When 1L-ZrS2/1L-SnSe2 is calculated with HSE06 with r²SCAN's spin-orbit shift, the computed lower sheet's gap is 1.45 eV and the computed upper sheet's gap is 1.98 eV. When 1L-MgAl2Se4/1L-MoSe2 is calculated with HSE06 with r²SCAN's spin-orbit shift, the computed lower sheet's gap is 1.79 eV and the computed upper sheet's gap is 2.10 eV. We ran HSE06 with r²SCAN's spin-orbit shift on 1L-GaSe/1L-BiI3 and found that its computed lower sheet's gap is 2.16 eV and its computed upper sheet's gap is 2.98 eV. We ran HSE06 with r²SCAN's spin-orbit shift on MgI2 on GeH and found that its computed lower sheet's gap is 1.95 eV and its computed upper sheet's gap is 4.25 eV. We ran HSE06 with r²SCAN's spin-orbit shift on Mo0.75W0.25Te2 on WSe2 and found that its computed lower sheet's gap is 1.72 eV and its computed upper sheet's gap is 1.33 eV. We ran HSE06 with r²SCAN's spin-orbit shift on 1L-MoTeS/1L-BiOBr and found that its computed lower sheet's gap is 3.08 eV and its computed upper sheet's gap is 1.49 eV. When 1L-LaOI/1L-MgAl2S4 is calculated with HSE06 with r²SCAN's spin-orbit shift, the computed lower sheet's gap is 3.02 eV and the computed upper sheet's gap is 4.50 eV. We ran HSE06 with r²SCAN's spin-orbit shift on 1L-antimonene/1L-In2Se3-oct (remark: unreliable, as it has next to no gap) and found that its computed lower sheet's gap is 1.50 eV and its computed upper sheet's gap is 1.47 eV.